Simulation summary

Crystal & Case & Theory & Remark & NQCC C_Q for Ga-71 [MHz] \\
\hline
InGaZnO$_{4}$ in a low-density amorphous state at 5.53 g/cm³ & Ga atom (bonded to 4 O; 3.66 Å from the defect) at an O vacancy (charge 0; the missing O was bonded to 2 In and 1 Ga; nearest metals Ga at 1.2 Å, In at 1.8 Å, In at 2.6 Å, Ga at 3.3 Å and Zn at 3.6 Å) & HSE06 on r2SCAN geometries & such values missed their lab check; a learned potential made the glass & 25.3 \\